Simulation summary

We ran DFT-r2SCAN on ordered In0.5Sc0.5N (space group I-42d, tetragonal) and found that its electron effective mass m* is 0.45 m_0.

We ran SG4 on GaAl2N3 (space group Immm, orthorhombic) and found that its cell volume per atom is 8.6 Å³/atom.

We ran DFT-r2SCAN on AlBN2 (space group R3m, rhombohedral) (at a pressure of 6 GPa) and found that its lattice constant a is 2.829 angstrom, its lattice constant c is 13.89 angstrom, its mass density is 3.405 g/cm³, its average nearest-neighbor distance ⟨d_NN⟩ is 1.633 angstrom, its d_min(Al–first shell) is 1.789 angstrom and its d_max from Al to its first coordination shell is 1.859 angstrom.

We ran GAM on RbO (space group Cmce, orthorhombic) and found that its mean high-frequency relative permittivity is 2.750 and its long-wavelength index of refraction (isotropic average) is 1.658.

When nitrogen (space group C2/c, monoclinic) (at a pressure of 6 GPa) is calculated with PBEsol+D3(BJ), the cell volume per atom is 12.8 Å³/atom.

We ran HLE17 on Ag3TaSSe3 (space group R3m, rhombohedral) ((0001)-plane biaxial strain: -2.25%) and found that its computed energy band gap is 1.89 eV.

When Rb2Mg2PSb (space group P4mm) is calculated with PET-MAD-S 1.6 (machine-learned potential), the lowest Γ-point phonon frequency excluding acoustic modes (imaginary reported as negative) is 64.61 1/cm, the isotropic average of the lattice thermal conductivity tensor at 300 K is 2.534 W/m·K, the κ_L perpendicular to c at 300 K is 3.272 W/m·K, the c-axis lattice thermal conductivity at 300 K is 1.057 W/m·K and the average κ_L at 300 K (isotopically pure) is 2.573 W/m·K.

When cobalt thiogallate (space group I-4, tetragonal) is calculated with r2SCAN+rVV10, the maximum local spin moment is 2.402 μ_B.